Na2Sr6Ir [Fm-3m], (110) surface; DFT-r2SCAN; work function 2.6 eV
Mg5Ru(10-1) [#12]; DFT-r2SCAN; work function 3.2 eV
triclinic Mn4Al11(1-20); DFT-r2SCAN; work function 4.2 eV
LaAl2Si2(10-11) [#164]; DFT-r2SCAN; work function 3.4 eV
Sc3Ni3Zn(114) [#63], spin-unpolarized; DFT-r2SCAN; work function 3.8 eV
WRh6Sn [P4/mmm], (113) surface; DFT-r2SCAN; work function 4.7 eV
YCu2Ge2(116) [#139]; DFT-r2SCAN; work function 4.0 eV
HfP [Fm-3m], (100) surface; DFT-r2SCAN; work function 3.7 eV
SrRh2B2(100) [#70]; DFT-r2SCAN; work function 3.6 eV
HfZr4C5(110) [#139]; DFT-r2SCAN; work function 4.1 eV
FeIr3 [Pm-3m], (110) surface; DFT-r2SCAN; work function 4.8 eV
HfTaC2(10-14) [#166]; DFT-r2SCAN; work function 3.5 eV
Nb3Ga2 [P4/mbm], (101) surface; DFT-r2SCAN; work function 3.9 eV
In5Se8(001) [#111]; r2SCAN+rVV10; work function 6.2 eV
AuSb(100) [#225]; DFT-r2SCAN; work function 4.6 eV
Y2Ni4GaSi3(112) [#115], spin-unpolarized; DFT-r2SCAN; work function 4.1 eV
Fe5Pd7(111) [#123]; DFT-r2SCAN; work function 4.3 eV
ScZr4Te8(0001) [#166]; DFT-r2SCAN; work function 3.6 eV
MnAu2(103) [#139]; DFT-r2SCAN; work function 4.6 eV
B2 RuGa(211); DFT-r2SCAN; work function 4.6 eV
Sc2Ti3Ge4(001) [#14]; DFT-r2SCAN; work function 3.7 eV
Ti2ReHg(110) [#225]; r2SCAN+rVV10; work function 4.6 eV
Ta2C(10-10) [#162]; DFT-r2SCAN; work function 3.5 eV
MnCoGa [P-3m1], (11-20) surface; DFT-r2SCAN; work function 4.6 eV